| Formula | Case | Functional | Remark | Result |
|---|---|---|---|---|
| α-cristobalite SiO2(101) surface with 4.9 single silanol groups/nm² | reaction O-SiH(NMe2)2* + OH → O-SiH(NMe2)(OH)* + NMe2 (ligand's substitution by a radical; following O-H* + SiH(NMe2)3 → O-SiH(NMe2)2* + HNMe2; the grafted Si is bonded to one O of the surface), lateral cell size 1.63 nm² | HSE06-D3(BJ)//r2SCAN+rVV10 with a CCSD(T) cluster correction | not checked against measurements; a higher saddle may lie on the way; an electron probably moves, or a bond changes, on adsorption; the surface has already gained unpaired spins | activation energy from the adsorbed state 0.25 eV |
| dimerized silicon (100)-(2×1) with one Si–H bond per dimer atom | reaction Si-H* + Ta(NMe2)5 → Si-NMe2* + TaH(NMe2)4 (ligand's swap with surface hydrogen), lateral cell size 1.18 nm² | HSE06-D3(BJ)//r2SCAN+rVV10 with a ωB97M-V cluster correction | not checked against measurements | activation energy from the adsorbed state 1.27 eV; transition state energy ETS referenced to the non-interacting reactants 0.34 eV; E(TS) − E(adsorbed products) 0.47 eV; overall activation energy (maximum energy increase from any state to any later state, including desorption) 1.27 eV |
| Si0.5Ge0.5(100) surface whose Si–Ge dimers bear OH on the Si end and H on the Ge end, on alternate sides of the row | etch step (*GeH)(*Si)2Si(OH) + HBr(g) → (*GeH)(*Si)SiBr(OH) + *SiH (HBr breaking the Si-Si back bond), before the step the site Si has bonds of 1.66 (to O), 2.35 and 2.37 (to Si) and 2.47 Å (to Ge), 1.22 nm² slab cell | r2SCAN+rVV10 | this method missed its lab check on barriers; a lower path may exist; one random arrangement of the alloy; other bonds change too | activation energy from the adsorbed state 1.37 eV; apparent activation barrier relative to the separated reactants 0.92 eV; reverse barrier 1.50 eV |
| Ge(111), with one H on each top Ge atom | etch step (*Ge)GeCl3 + H2O(g) → *GeH + GeCl3(OH)(g) (H2O breaking the last Ge-Ge back bond), 1.25 nm² cell | r2SCAN+rVV10 | this method missed its lab check on barriers | activation energy from the adsorbed state 2.28 eV; transition state energy ETS referenced to the free reactants 2.00 eV; E(TS) − E(adsorbed products) 1.61 eV; overall activation energy (maximum energy rise from any state to any later state, desorption included) 2.28 eV |
| amorphous Si2N2O with 1.7 NH2, 3.4 OH and 3.4 NH per nm² | etch step (*NH)2(*O)SiF + H2O(g) → (*NH)2SiF(OH) + *OH (H2O breaking the Si-O back bond), at the Si that starts bonded to F at 1.59, O at 1.64, N at 1.69 and N at 1.71 Å, whose 1.64 Å bond breaks, 1.18 nm² cell | HSE06-D3(BJ)//r2SCAN+rVV10 | r2SCAN+rVV10 missed its lab check on barriers; a lower path may exist; its edge-sharing tetrahedra may be unusually reactive; one patch of a glass that a learned potential made; one site of one small amorphous model; the surface is metastable, as it has a lower form | activation energy from the adsorbed state 2.05 eV; transition state energy ETS referenced to the free reactants 1.51 eV; reverse barrier 2.01 eV |
| amorphous Si3N4 with 4.3 NH2 and 4.3 NH per nm² | etch step (*N)Si(OH)3 + H2O(g) → *NH + Si(OH)4(g) (H2O breaking the last Si-N back bond, with a neighbouring group of the surface as the proton's relay; once the site has reacted with 2 H2O), at the Si that starts bonded to O at 1.63, O at 1.64, O at 1.64 and N at 1.71 Å, whose 1.71 Å bond breaks, 1.16 nm² cell | r2SCAN+rVV10 | this method missed its lab check on barriers; a lower path may exist; its edge-sharing tetrahedra may be unusually reactive; one patch of a glass that a learned potential made; one site of one small amorphous model; the surface is metastable, as it has a lower form | activation energy from the adsorbed state 3.75 eV; transition state energy ETS referenced to the free reactants 3.06 eV; E(TS) − E(adsorbed products) 3.51 eV |
| amorphous HfSiO4 | reaction Hf-O + H2S → Hf-SH + H-O of one molecule with one Hf-O bond, at one 1.97 Å bond picked for a low product, with the attacked Hf bonded to 6 O, and the leaving O to 2 Hf at an angle of 107° to the bond | PBE0-D3(BJ) on r2SCAN+rVV10 geometries | barely checked against measurements; a learned potential made the glass; other bonds change too; probably about 0.2 eV too low, to judge by coupled cluster on molecules; the search is unsure in glasses with a metal; includes the molecule's move from another atom, where it may react more easily; the attacked bond doesn't fully break | activation energy relative to the molecule's lowest-energy state next to the bond 0.92 eV |
| bare Co(0001) surface | etch step CF4(g) → CF3 (near the surface, with no covalent bond to it) + F (on 3 Co) (CF4 breaking its C-F bond), A = 0.84 nm² per surface cell | RPBE//r2SCAN+rVV10 | not checked against measurements | activation energy from the adsorbed state 1.66 eV; apparent activation barrier relative to the separated reactants 1.82 eV; reverse barrier 0.30 eV; overall activation energy, taken as the largest climb from any state to a later one 1.82 eV |
| hydroxylated rutile SnO2 (110) surface with terminal and bridging OH densities of 4.7 and 4.7 nm⁻² respectively | reaction O-ZnEt* + H2O → O-Zn(OH)* + C2H6 (co-reactant's ligand exchange; following O-H* + ZnEt2 → O-ZnEt* + C2H6; the grafted Zn is bonded to one O and one OH of the surface), lateral cell area of 1.29 nm² | r2SCAN+rVV10 | this method missed its lab check on barriers; a lower path may exist; sensitive to the slab's thickness | activation energy from the adsorbed state 1.11 eV; relative energy of the transition state (zero = separated reactants) 0.20 eV |
| clean TiO2 anatase (101) | reaction SiCl3* → SiCl2* + Cl* (further dissociation; following Si2Cl6 → SiCl3* + SiCl3*; the grafted Si is bonded to one O of the surface; SiCl3 = trichlorosilyl), lateral cell area of 1.16 nm² | r2SCAN+rVV10 | not checked against measurements; other bonds change too | activation energy from the start of the reaction path 1.61 eV; reverse barrier 1.68 eV |
| GaN(0001), with three Cl for every four top Ga atoms | ligand transfer Cl* + Hhfac → hfac* + HCl, which hands hfac to a top Ga atom (originally bonded to 3 N and 2 Cl), 1.05 nm² cell | HSE06-D3(BJ)//r2SCAN+rVV10 | r2SCAN+rVV10 missed its lab check on barriers; a higher saddle may lie on the way; a lower path may exist; the polar slab has an unscreened field | activation energy from the adsorbed state 1.39 eV; apparent activation barrier relative to the separated reactants 0.95 eV |
| ZrO2(001) (monoclinic phase, bare surface) | etch step SF6(g) → F (on 2 Zr) + SF5 (on 1 O and 1 Zr) (SF6 breaking its S-F bond), A = 1.07 nm² per surface cell | rev-vdW-DF2//r2SCAN+rVV10 | not checked against measurements; a lower path may exist; the surface is metastable, as it has a lower form | activation energy from the adsorbed state 0.90 eV; apparent activation barrier relative to the separated reactants 0.65 eV; reverse barrier 3.51 eV; overall activation energy, taken as the largest climb from any state to a later one 0.90 eV |
| hydroxylated m-HfO2(-111) (2.3 terminal OH nm⁻², 2.3 bridging OH nm⁻²) | reaction O-H* + O-WF5* → (O)2WF4* + HF (later ligand exchange; following O-H* + WF6 → O-WF5* + HF; the grafted W is bonded to two O of the surface), lateral cell size 1.31 nm² | HSE06-D3(BJ)//r2SCAN+rVV10 | r2SCAN+rVV10 missed its lab check on barriers | barrier height ΔE‡ 1.37 eV; E(TS) − E(adsorbed products) 0.09 eV; overall activation energy (maximum energy increase from any state to any later state, including desorption) 1.91 eV |
| hydrogenated amorphous silicon, with 10% H (modelled as H12Si108) | reaction Si-H + H2S → Si-SH + H2 of one molecule with one Si-H bond, at one 1.49 Å bond picked as typical, with the attacked Si bonded to 2 H and 2 Si, and the leaving H to 1 Si | PBE0-D3(BJ) on r2SCAN+rVV10 geometries | barely checked against measurements; a learned potential made the glass; probably about 0.2 eV too low, to judge by coupled cluster on molecules | activation energy relative to the molecule's lowest-energy state next to the bond 1.53 eV |
| diamond(110) with H covering the rest of the surface | reaction NH2* → NH* + H* (decomposition of an adsorbed fragment; the group's H moves to a surface C atom that is bonded to its site) at two bonded surface atoms (C-NH2 and bare C), lateral cell size 1.07 nm² | HSE06-D3(BJ)//r2SCAN+rVV10 | r2SCAN+rVV10 missed its lab check on barriers | barrier height ΔE‡ 1.78 eV; reverse barrier 1.76 eV |
| otherwise Cl-passivated Ge(001)-2×1 surface | reaction CH3* + H* → CH4(g) (recombinative desorption) at the two atoms of one dimer (Ge-CH3 and Sn-H), lateral cell area of 2.56 nm² | rev-vdW-DF2//r2SCAN+rVV10 | r2SCAN+rVV10 missed its lab check on barriers; the surface rearranged as it relaxed | forward reaction barrier, Ea,fwd 1.65 eV; reverse activation barrier measured from the adsorbed final state 1.58 eV |